Simulation summary

- bare Cu(111), band of the C-O stretch of CO bonded to Mo (the higher in wavenumber of 2 such; one mode per cell) at the reacting site after the step Mo(CO)6 → Mo(CO)5* + CO*, 0.9 nm² cell: r²SCAN+rVV10 (remark: such values missed their lab check in r2SCAN+rVV10; the product may have lower forms) harmonic frequency 2106 cm^-1
- wurtzite GaN in P6_3mc, beryllium interstitial paired with an arsenic-on-nitrogen substitution, charge +2, Cs symmetry, local vibrational mode: the 2nd highest of 7: RPBE at r²SCAN's lattice (remark: may lie within the host's longitudinal optical band) harmonic vibrational frequency 761 cm^-1
- α-cristobalite SiO2(101) surface with 4.9 single silanol groups per nm², gain peak (mostly the O-H stretch of weakly hydrogen-bonded OH bonded to Si; the lower in wavenumber of 2 such) in the infrared difference spectrum (after less before, reacting groups only, field normal to the surface, 20 cm-1 line width) of the step Zn-O-H* + HfCl4 → Zn-O-HfCl3* + HCl (earlier: ZnMe2 binds at O-H and loses Me as CH4, then H2O replaces the grafted group's Me with OH, releasing CH4), slab model with a cell area of 1.6 nm²: r²SCAN+rVV10 (remark: such values missed their lab check in r2SCAN+rVV10; the product may have lower forms) harmonic frequency 3706 cm^-1
- fully passivated Ge(100)-2×1 with one OH on each dimer atom along one side of the row and one H on each along the other, band of the rock of CH3 bonded to Si (mixed with the antisymmetric Si-C stretch of CH3 bonded to Si; the 3rd highest in wavenumber of 3 such; 2 modes per cell) at the reacting site after the step O-H* + SiMe3(NMe2) → O-SiMe3* + HNMe2, slab model with a cell area of 1.3 nm²: r²SCAN+rVV10 (remark: the product may have lower forms) mean harmonic wavenumber weighted by IR intensity 682 cm^-1, harmonic frequency ω of the deuterated analog (D for H) 534 cm^-1